First-principles data

Q: What does r2SCAN give for AlH<sub>2</sub>Na<sub>3</sub>O<sub>9</sub>P<sub>2</sub> (C2/m)?
A: The second-order elastic constant C<sub>46</sub> is -6.1 GPa.